## TaCuGe [Pnma], (001) surface, 14.7 Å film
r²SCAN+SOC results
work function: 4.28 eV

## rhombohedral MnHfF₆ [R-3, rhombohedral], (10-10)-oriented surface, 6.7 Å film
PBEsol+DMFT results
calculated Eg: 5.96 eV

## tetragonal Rb₂KTeH [P4/mmm, tetragonal], neutral potassium self-interstitial, 40-atom cell, from the pure elements
vdW-DF-cx results
remark: doubtful: it includes the strain energy of another functional's geometry
E_f: 2.41 eV

## cubic Zr₂Ir₆B [Fm-3m, cubic], (111)-oriented surface, 18.6 Å film
r2SCAN results
surface energy σ: 2.54 J m⁻²

## orthorhombic LiSc₂NbN₄ [Fmm2, orthorhombic], neutral vacancy on the nitrogen sublattice (next to 2 Li, 2 Nb and 2 Sc), 32-atom cell, from the pure elements
PBEsol results
E_f: 2.07 eV

## Co2AlGe2 [P-3m1]
r2SCAN results
average volume per atom: 13.2 Å³/atom

## rhombohedral Sn₂AsTe [R3m, rhombohedral]
HSE06 results
N(E) within ~0.2 eV of EF: 0.466 states/eV per atom
mean magnitude of the group velocity on the Fermi surface: 6.329 10⁵ m/s

## orthorhombic Sr₆Y₃CdAg₅ [Pmc2₁, orthorhombic], middle pair
HSE12s results
remark: doubtful: it includes the strain energy of another functional's geometry
pair association energy (negative favors association): -0.015 eV

## cubic BAs [F-43m, cubic], (110)-oriented surface, 11.8 Å film
PET-OMAD-S (machine-learned potential) results
surface energy σ: 1.62 J m⁻²

## rhombohedral Sc₂TiVO₆ [R3, rhombohedral]
PBEsol results
remark: not the ground state
elastic tensor component C13: 137.5 GPa
elastic tensor component C33: 264.7 GPa
elastic tensor component C44: 92.66 GPa
largest on-site spin moment: 1.826 Bohr magnetons
Poisson's ratio (Voigt–Reuss–Hill average): 0.319

## monoclinic ordered Pt₂Ge₀.₂Si₀.₈ [C2/m, monoclinic], (110)-oriented surface, 10.7 Å film
HSE06 results
calculated Eg: 0.00 eV

## HgZn5S3Se3 [Pm], neutral S-on-Se antisite (site 3 of 3), 24-atom cell
r2SCAN results
mean radial shift ⟨Δr⟩ of the defect's first neighbours (negative if inward): -0.078 angstrom
maximum host-atom displacement: 0.087 angstrom

## Ba4Ca5Se3Te6 [C2]
GW (G₀W₀@r²SCAN) results
calculated Eg: 2.95 eV

## orthorhombic MnBiSe₂Br [Pnma, orthorhombic]
r2SCAN results
remark: not the ground state
net magnetic moment μ: 1.00 μ_B/atom

## trigonal In₂Ga₂P₃As [P3m1, trigonal], (11-20)-oriented surface, 6.0 Å film
HISS results
calculated Eg^dir: 1.923 eV

## La5GeSe4 [I4/m], neutral La vacancy (next to 1 Ge and 5 Se), 30-atom cell
PBEsol results
N(E) within ~0.4 eV of EF: 0.423 states/eV per atom